r2SCAN meta-GGA predicts that MgIr2Al2 in No. 127 has a σ_abs/V for a small spherical nanoparticle in water at λ = 400–700 nm of 17 μm²/μm³ and a σ_abs/V for a small spherical nanoparticle in water at λ = 700–1350 nm of 6.9 μm²/μm³.